First-principles data

crystal	case	functional	remark	VBM depth below vacuum [eV]
cobalt chloride	2D sheet, +0.5% in-plane uniaxial strain perpendicular to the shortest lattice vector	PBE+U	-	7.4
Bi₃SbS₃Te₃	2D sheet, biaxial strain ε_∥ = -2%	HSE06@PBE	doubtful	5.8
cadmium chloride	2D sheet	DFT (PBEsol)	-	7.9
Sn₂CO₂	2D sheet, biaxial strain ε_∥ = +1.5%	HSE06@PBE	-	7.9
BiSbTe3	sheet, -0.75% biaxial strain in its plane	HSE06@PBE	-	5.2
SnBiSbTe₄	2D sheet	HSE06@PBE	-	5.2
ordered In₀.₅Ga₀.₅S	2D sheet	PBE+D3(BJ)	doubtful	6.5
ordered Mg₀.₅Zn₀.₅Cl₂	2D sheet	r2SCAN+D3(BJ)	-	8.2
ordered GeS₀.₅Se₀.₅	2D sheet, biaxial strain ε_∥ = -2%	WC	-	4.0
CdInAlSe4	sheet, on the lattice of CdInAlS4	HSE06@PBE	doubtful	5.0
TiPt₂S₂Se₄	2D sheet, uniaxially strained by +2% along a shortest lattice vector, transverse dimensions unchanged	DFT-LDA	doubtful	5.9
germanium telluride	2D sheet	DFT-LDA	-	4.2
SnGeSSe	2D sheet, uniaxially strained by +2% along a shortest lattice vector, transverse dimensions unchanged	WC	-	4.9
bismuth oxyiodide	2D sheet, uniaxial strain of +1% parallel to the shortest primitive vector	DFT (PBE)	-	6.2
antimony telluride	2D sheet, biaxial strain ε_∥ = +3%	DFT (PBE)	-	5.2
HgBr2	sheet	r2SCAN meta-GGA	-	7.3
GeGaSbTe₄	2D sheet	DFT (PBE)	doubtful	5.0
ordered GaSe₀.₅S₀.₅	2D sheet	PBE+D3(BJ)	doubtful	6.1
tin monosulfide	2D sheet	HSE06@PBE	-	5.0
MoS2	sheet, on the lattice of MoSe2	DFT (PBE)	-	5.7
BiSb3SeTe5	sheet	DFT (PBE)	doubtful	5.0
As4Se4BrClI2	sheet	TPSS	-	5.4
B₃P₂N	2D sheet	DFT (PBE)	-	4.6
AsSbSe₃	2D sheet	HSE06 hybrid DFT	doubtful: the step to a band edge, which was taken from another method's bands, may not hold here	5.5